First-principles data

| compound | space group | theory | result |
|---|---|---|---|
| ThRu4B4 | I41/acd | DFT (r2SCAN) | Ru quadrupolar coupling magnitude 56.5 MHz; highest nuclear quadrupole resonance frequency of ruthenium 15.4 MHz; EFG V_zz (B) 0.41 ×10²¹ V/m²; EFG asymmetry parameter η at the B site 0.59; B quadrupolar coupling magnitude 0.403 MHz; highest nuclear quadrupole resonance frequency of boron 0.213 MHz |
| monoclinic BiMgO5P | P21/c | DFT (r2SCAN) | valence-band separation E_v1 − E_v2 0.00 eV |
| cubic Be15Cu8Ta6 | Fm-3m | DFT (r2SCAN) | g(E_F) 0.19 per eV per atom |
| Nd2AuP2O | C2/m | DFT (r2SCAN) | real part of the dielectric constant at a wavelength of 633 nm 10; ε_2 at 633 nm 7.7 |
| monoclinic K5O5Pa | C2/m | DFT (r2SCAN) | minimum Pa–O interatomic distance 2.13 angstrom; minimum K–O interatomic distance 2.58 angstrom |
| tetragonal CsInO2 | I-42d | hybrid DFT (HSE06) | calculated band-gap energy 3.37 eV |
| YCu3S3 | P-31m | DFT (r2SCAN) | valence-band separation E_v1 − E_v2 0.00 eV |
| inverse perovskite InNSc3 | - | DFT (r2SCAN) | CIELAB lightness 74; CIELAB a* 4; CIELAB yellow-blue coordinate b* -6; C*_ab 7 |
| monoclinic AlBa2Pd2 | C2/c | DFT (r2SCAN) | minimum Pd–Al interatomic distance 2.57 angstrom; minimum Ba–Pd interatomic distance 3.30 angstrom |
| tetragonal Cu6Fe2S12Sn3Zn | I-4 | DFT (r2SCAN) | Pugh ratio (K/G) 2.52; longitudinal wave speed c_L 5.06 km/s; transverse sound velocity 2.58 km/s; mean acoustic wave velocity 2.89 km/s; θ_Debye 318 K; minimal lattice thermal conductivity (k_min) 0.78 W/m-K |
| tetragonal As2CaNiPd | I-4m2 | DFT (r2SCAN) | EFG V_zz (Ca) -0.55 ×10²¹ V/m²; EFG asymmetry parameter η at the Ca site 0.00; Ca quadrupolar coupling magnitude 0.546 MHz; highest nuclear quadrupole resonance frequency of calcium 0.117 MHz; EFG V_zz (Ni) 1.28 ×10²¹ V/m²; EFG asymmetry parameter η at the Ni site 0.00 |
| trigonal Ba2Cu3NiSi2 | P3m1 | DFT (r2SCAN) | resistivity–mean free path product along the worst axis 43.6 ×10⁻¹⁶ Ω m² |
| tetragonal Br4Cs2I2Th | I4/mmm | r²SCAN+rVV10 | minimum Th–Br interatomic distance 2.82 angstrom; minimum Th–I interatomic distance 3.07 angstrom; minimum Cs–I interatomic distance 4.01 angstrom |
| tetragonal KLiS5U2 | I4/mcm | DFT (r2SCAN) | ΔE_f -1.76 eV per atom |
| SrAu9Al3 | C2/m | DFT (r2SCAN) | average Sr Bader charge 1.47 e; average Au Bader charge -0.79 e; average Al Bader charge 1.88 e |
| monoclinic TaTe6V2 | C2/m | r²SCAN+rVV10 | Fermi-level DOS projected onto Ta 5d orbitals (per eV per Ta atom) 0.55; Fermi-level DOS projected onto V 3d orbitals (per eV per V atom) 0.58; Fermi-level DOS projected onto Te 5s orbitals (per eV per Te atom) 0.008; Fermi-level DOS projected onto Te 5p orbitals (per eV per Te atom) 0.25 |
| hexagonal CsH4LiN2 | P6222 | DFT (r2SCAN) | 5p-projected electron count per Cs site in the occupied bands 5.9; Cs 5p-band center vs. VBM (occupied states) -8.19 eV; 2p-projected electron count per N site in the occupied bands 4.5; N 2p-band center vs. VBM (occupied states) -2.50 eV; 1s-projected electron count per H site in the occupied bands 0.4; H 1s-band center vs. VBM (occupied states) -5.69 eV |
| orthorhombic CaLaPdSi3 | Fmmm | DFT (r2SCAN) | modulus of rigidity (G) 54.5 GPa; modulus of elasticity 135 GPa; Poisson ratio (ν) 0.24; mass per unit volume 4.77 g/cm³; modulus of hydrostatic compression 84.3 GPa; universal anisotropy index (5G_V/G_R + K_V/K_R − 6) 0.43 |
| Li4Tb3TmSe8 | R-3m | DFT (r2SCAN) | electron density-of-states effective mass 0.79 m0; effective DOS N_c (T = 300 K) 1.8e+19 per cm³; energy distance from the lowest conduction band to the next 0.02 eV; effective mass (holes) 0.77 m0; DOS effective mass m*_DOS (holes) 2.1 m0; VB effective density of states at 300 K 7.8e+19 per cm³ |
| Cs3RbCd2Br8 | P-3m1 | r²SCAN+rVV10 shifted to the HSE06 gap | direct absorption edge (α = 1 μm⁻¹) 4.70 eV; calculated offset of the absorption onset above the band gap 0.02 eV; direct absorption edge (α = 10 μm⁻¹) 5.41 eV; coefficient of direct absorption for 589 nm light 0.00 per μm; ideal solar cell efficiency for a 0.5 μm thick absorber with direct absorption only 0.0 % |
| monoclinic C8H16N2NiS2 | C2/c | r²SCAN+rVV10 | average electron effective mass 18.00 m0 |
| tetragonal MgNi2V | P4/mmm | DFT (r2SCAN) | ΔE_f -0.11 eV per atom |
| cubic AcO6OsRb2 | Fm-3m | DFT (r2SCAN) | magnetization 0.069 T; spin polarisation P(E_F) 88 % |
| EuYbHg2Bi4 | I4mm | r²SCAN+rVV10 | resistivity–mean free path product along the worst axis 43.5 ×10⁻¹⁶ Ω m² |